{"formula": "trigonal SiBiTe3", "sg": "P-31m", "case": "2D sheet, 2L", "xc": "PBEsol+D3", "ionisation energy [eV]": 5.1}
{"formula": "SbAsO3", "case": "2D sheet", "xc": "HISS", "ionisation energy [eV]": 7.1}
{"formula": "tetragonal RbAuC2 (110)", "sg": "P4/mmm", "case": "9.5 Å thick film", "xc": "HSE06", "ionisation energy [eV]": 5.3}
{"formula": "Ca2SnO4", "sg": "Pbam", "case": "(100) surface, 11.5 Å film", "xc": "PBEsol", "ionisation energy [eV]": 5.6}
{"formula": "rhombohedral CdZn2S3 (11-20)", "sg": "R3m", "case": "3.9 Å thick film", "xc": "r2SCAN+D4", "ionisation energy [eV]": 6.4}
{"formula": "rhombohedral KLiTlSb (11-20)", "sg": "R3m", "case": "7.1 Å thick film", "xc": "HSE12", "ionisation energy [eV]": 3.8}
{"formula": "Li4SeO5", "sg": "C2/c", "case": "(001) surface, 3.9 Å film", "xc": "HSE12s", "ionisation energy [eV]": 6.9}
{"formula": "Sn3Ge2S2Se8", "sg": "Cm", "case": "sheet, 1 layer", "xc": "r2SCAN+rVV10", "remark": "doubtful", "ionisation energy [eV]": 6.2}
{"formula": "orthorhombic GaAlSe3", "sg": "Cmc21", "case": "2D sheet, 3L", "xc": "HISS+SOC", "ionisation energy [eV]": 6.8}
{"formula": "MgAg2TiS4", "sg": "I-4", "case": "(100) surface, 14.1 Å film", "xc": "LDA", "ionisation energy [eV]": 6.0}
{"formula": "SrNbNO2", "sg": "I4cm", "case": "(100) surface, 11.1 Å film", "xc": "vdW-DF2", "ionisation energy [eV]": 4.9}
{"formula": "trigonal La2PbI2", "sg": "P-3m1", "case": "2D sheet, 2L", "xc": "HISS+SOC", "ionisation energy [eV]": 4.3}
{"formula": "cubic Ca2HgSn (110)", "sg": "Fm-3m", "case": "10.7 Å thick film", "xc": "r²SCAN", "ionisation energy [eV]": 3.2}
{"formula": "monoclinic Mg3SSe2 (010)", "sg": "Cc", "case": "6.2 Å thick film", "xc": "N12-SX", "ionisation energy [eV]": 6.4}
{"formula": "monoclinic Sn2S3Se", "sg": "Cm", "case": "2D sheet, 2L", "xc": "r2SCAN+D3(BJ)", "remark": "doubtful", "ionisation energy [eV]": 6.8}
{"formula": "tetragonal Sr2CuOsO6 (100)", "sg": "I4/m", "case": "8.0 Å thick film", "xc": "HSE06", "ionisation energy [eV]": 4.5}